Calculated properties

A random distribution of Si on the Hf sublattice of hafnium monosilicide (space group Pnma) (6.2 per 100 lattice sites, or 12% of the Hf sites) was studied in PBEsol (remark: many defects may have changed form on relaxing; not fully relaxed), where its shortest Hf–Hf distance equals 3.23 Å, its smallest separation between any hafnium atom and its nearest silicon neighbour equals 2.61 Å and its shortest Si–Si distance equals 2.29 Å.
A random distribution of hafnium vacancies in hafnium disilicide (space group Cmcm) (5.9 per 100 lattice sites, or 18% of the Hf sites) was studied in PBEsol, where its shortest Hf–Hf distance equals 3.33 Å, its smallest separation between any hafnium atom and its nearest silicon neighbour equals 2.58 Å and its shortest Si–Si distance equals 2.31 Å.